{"formula": "Al3InAs4", "sg": "P-43m", "case": "O at an interstitial site (O_i), ordered phase of the alloy", "xc": "DD-RSH-CAM", "distance from the O atom to its nearest neighbour, Al (charge +2) [Å]": 1.83, "distance from the O atom to its nearest neighbour, Al (charge 0) [Å]": 1.67, "distance from the O atom to its nearest neighbour, Al (charge -2) [Å]": 1.84}